Simulation summary

Calculations on V_P close to the coherent In0.5Ga0.5As/InP(001) heterointerface, In0.5Ga0.5As strained to InP (2.3 Å into the InP from interface 1) with DFT (r2SCAN) (remark: one site in one model; shallow levels aren't counted) yield a sole stable charge state within the In0.5Ga0.5As band gap of 1 e.
With DFT (r2SCAN), we obtain for a near-interface Ga vacancy, Al2O3 on (110) In0.5Ga0.5As (9.1 Å into the In0.5Ga0.5As from interface 2, the lower (110) face of In0.5Ga0.5As against Al2O3, at a site bonded to 4 As) (remark: one site in one model; shallow levels aren't counted; the defect moves or rebonds away from this site) a sole stable charge state within the In0.5Ga0.5As band gap of 1 e.